Computed values

r²SCAN run on Ba3Bi2RuO9 (space group P-1, No. 2) finished: nearest neighbours (Ru–O) = 1.95 Å, nearest neighbours (Bi–O) = 2.09 Å, nearest neighbours (Ba–O) = 2.73 Å
r²SCAN run on Mn3CoRu2As3 (space group Amm2, No. 38) finished: field gradient Vzz (Co) = -1.86 ×10²¹ V/m², field gradient's asymmetry (Co) = 0.09, quadrupole coupling size (Co) = 18.9 MHz, highest NQR line (Co) = 4.05 MHz, field gradient Vzz (Ru) = 0.91 ×10²¹ V/m², field gradient's asymmetry (Ru) = 0.12
r2SCAN+U run on Zn3Mn2Ta4O16 (space group P1, No. 1) finished: calculated least direct gap = 1.81 eV, calculated band gap with spin-orbit coupling = 1.72 eV
r²SCAN run on Ag2CuP4O12 (space group C2/c, No. 15) finished: nearest neighbours (P–O) = 1.48 Å, nearest neighbours (Cu–O) = 1.94 Å, nearest neighbours (Ag–O) = 2.30 Å
r2SCAN+rVV10 run on Na2HgTe2 (space group Ibam, No. 72) finished: electron mass (along c) = 0.30 m_e, electron mass (along b) = 0.36 m_e, electron mass (along a) = 0.36 m_e
r2SCAN shifted to the HSE06 gap run on Rb6CuSi2O8 (space group P-1, No. 2) finished: onset of direct absorption at 1 per μm = 3.77 eV, calculated onset above band gap = 0.01 eV, onset of direct absorption at 10 per μm = 5.38 eV, direct absorption at 589 nm = 0.00 per μm, efficiency of an ideal solar cell 0.5 μm thick by direct absorption = 0.1 %
r²SCAN run on Ti7Ga2 (space group P-3m1, No. 164) finished: electrons per atom (filled shells, Ti 3d) = 2.9, band centre from the Fermi level (filled shells, Ti 3d) = -1.12 eV, electrons per atom (filled shells, Ga 4s) = 1.2, band centre from the Fermi level (filled shells, Ga 4s) = -6.70 eV, electrons per atom (filled shells, Ga 4p) = 2.7, band centre from the Fermi level (filled shells, Ga 4p) = -2.37 eV
r2SCAN+U run on HfVF6 (space group C2/m) finished: calculated band gap = 3.12 eV